With PET-OMat-S (machine-learned potential), we obtain for Nb1 W7 (P-4m2) (+1.6% uniaxial strain along [100]) a strain energy per atom of 5.733 meV/atom and a uniaxial normal stress (compression negative) of 6.546 GPa. Calculations on Nb1 O8 Ta2 W1 (C2/m) (-1.2% biaxial strain in the (001) plane) with PET-OMat-S (machine-learned potential) yield a strain energy per atom of 1.790 meV/atom and a mean in-plane normal stress in the tension-positive convention of -1.928 GPa. Calculations on ordered Sr0.5Ca0.5Cd2Sb2 (P-3m1) (+1% biaxial strain in the (0001) plane) with DFT (PBE) (remark: doubtful: it includes the strain energy of another functional's geometry) yield a strain energy per atom of -3.590 meV/atom. With PET-OMAD-S (machine-learned potential), we obtain for Bi1 Li2 O6 Sb1 (R3) (-0.8% biaxial strain in the (0001) plane) a strain energy per atom of 1.292 meV/atom and a mean in-plane normal stress in the tension-positive convention of -2.148 GPa. With DFT (PBEsol), we obtain for cubic BaTiO3 (Pm-3m) (+0.75% shear strain between [001] and [110]) a strain energy per atom of 0.268 meV/atom and a shear stress τ of 0.955 GPa. Calculations on Mo1 O9 W2 (Cmmm) (+2% biaxial strain in the (001) plane, other dimensions held) with PET-MAD-S 1.6 (machine-learned potential) yield a strain energy per atom of 15.56 meV/atom and a mean in-plane normal stress in the tension-positive convention of 8.090 GPa. With LAK, we obtain for cubic ThO2 (+3.6% shear strain between [001] and [110]) a strain energy per atom of 4.143 meV/atom and a shear stress τ of 2.446 GPa. With DFT (PBEsol), we obtain for RbCaInP2 (P-4m2) (-1.2% biaxial strain in the (001) plane) a strain energy per atom of 2.099 meV/atom and a mean in-plane normal stress in the tension-positive convention of -0.825 GPa. With DFT (PBE), we obtain for I1 Se8 V2 (I422) (+0.75% uniaxial strain along [110]) a strain energy per atom of 0.026 meV/atom and a uniaxial normal stress (compression negative) of 0.095 GPa. With DFT-LDA, we obtain for Mg2ZnO3 (P-3m1) (+1.6% uniaxial strain along [1-100], other dimensions held) a strain energy per atom of 2.425 meV/atom and a uniaxial normal stress (compression negative) of 5.115 GPa. Calculations on O4 Ru1 Ti1 (P-421m) (+0.5% uniaxial strain along [001]) with SevenNet-0 (machine-learned potential) yield a strain energy per atom of 0.158 meV/atom and a uniaxial normal stress (compression negative) of 0.892 GPa. With SevenNet-0 (machine-learned potential), we obtain for Na2H3CO4F (P21/m) (+2% biaxial strain in the (010) plane, other dimensions held) a strain energy per atom of 2.389 meV/atom and a mean in-plane normal stress in the tension-positive convention of 1.731 GPa. Calculations on As1 Ga3 P2 (P3m1) (+4.5% shear strain between [11-20] and [0001]) with CHGNet 0.3.0 (machine-learned potential) yield a strain energy per atom of 1.601 meV/atom and a shear stress τ of 0.539 GPa. Calculations on ordered Sn0.25Ge0.75 (P3m1) (+1.6% biaxial strain in the (0001) plane) with GFN1-xTB (tight binding) yield a strain energy per atom of 4.834 meV/atom and a mean in-plane normal stress in the tension-positive convention of 1.829 GPa. Calculations on a 2D form of Cl2 I2 Mn1 Pb1 (+2.4% biaxial strain in its plane) with MACE-MPA-0 (machine-learned potential) yield a strain energy per atom of 5.950 meV/atom and a mean normal membrane stress (tension positive) of 0.739 N/m. Calculations on a 2D form of Bi1 Sb1 Se2 Te1 (+2% uniaxial strain along a shortest lattice vector) with PBE+D3(BJ) yield a strain energy per atom of 1.943 meV/atom and an in-plane uniaxial stress (+ tensile, − compressive) of 1.105 N/m.